According to PET-MAD (a learned potential), the B jump across Si(II)-O-Si(IV) bridge no. 21 (bond angle 148°) in model A of the SiO2/Si(001) interface has a reaction energy ΔE for the diffusion step of 0.525 eV and an E_mig of 1.26 eV. At the the mean of r²SCAN and BEEF-vdW level, O2 on W(110) subjected to +2% strain in the presence of 1/4 ML of O adatoms shows an activation energy for O2 dissociation of 0.00 eV, a dissociative chemisorption energy ΔE_diss of O2 of -7.94 eV and a surface work function φ prior to O2 adsorption of 4.83 eV. At the r²SCAN (VASP, relaxed, spin orbit: False) level, the Sn-on-Si substitution with 7 Ti and 2 Si neighbours in the film of the a-Ti0.62Si0.38-on-Si contact (site 7, sample 4) shows a bulk-to-site segregation energy of 0.844 eV, an electron barrier height shift of -0.072 eV and a volume change on adding the dopant of 8.69 Å3. According to PET-MAD (a learned potential), Cu Σ9(221) GB + S_i (site 3, 2× cell) has a segregation energy per point defect of -0.485 eV and a volume expansion per unit boundary area of 0.633 Å. At the r²SCAN (our DFT code) level, Co Σ11(113) with B_i at GB site 1 and B_Co at the loose GB site shows a resistance-area product of 1.137 fΩ m². At the the mean of r²SCAN and BEEF-vdW level, O/Ru/Rh/Ru(0001) shows an adsorption energy of oxygen at a coverage of 1/4 ML of -2.89 eV, a differential O chemisorption energy (1/4 → 1/2 ML) of -2.46 eV, an E_ads(O) from 1/2 to 1 ML of -1.77 eV, a change in surface work function upon adsorption of 1/4 ML of 0.24 eV, a perpendicular O vibrational frequency at 1/4 ML of 475 cm⁻¹ and a ΔE_swap of the top two layers with O adsorbed of 0.065 eV per atom. At the LDA (SIESTA, on a learned potential's structure, single-ζ) level, the Cu Σ5(310) GB with interstitial C (site 2) and substitutional S (large-volume site) shows a resistance-area product of 0.9588 fΩ m². At the PET-MAD (a learned potential, unrelaxed) level, the S-for-Ge substitution at plane 1, site 3 (1 Ge + 3 Si coordination) in a-Ti0.33(Si,Ge)0.67-on-Si0.5Ge0.5 contact sample 1 shows a bulk-to-site segregation energy of -0.518 eV. At the OrbMol (a learned potential, on PBE0 structures) level, F3Si-OSiF3 (g) shows a Si-O bond energy of 6.451 eV and a reaction energy ΔE with a single F atom of -0.360 eV. At the PET-MAD (a learned potential) level, a single thallium diffusion step along Si⁰–Si³⁺–O in (110) Si–SiO2 interface structure C (entry 9 with Si–Si = 2.34 Å and Si–O–Si = 134°) for charge state q = +1 shows a reaction energy ΔE for the diffusion step of 1.95 eV and an E_mig of 1.95 eV. According to PET-MAD (a learned potential, unrelaxed), substitutional B on Si site 2 (1 Ti, 1 Ge and 2 Si neighbors) in plane 2 of the amorphous Ti0.50(Si,Ge)0.50/Si0.5Ge0.5 interface (sample 6) has a bulk-to-site segregation energy of 0.0971 eV. At the r2SCAN level, the C-decorated Ru (10-13) grain boundary (interstitial site 1 + tight substitutional site) shows a segregation energy per point defect of -0.0922 eV, a volume expansion per unit boundary area of 0.832 Å and a resistance-area product of 0.6914 fΩ m².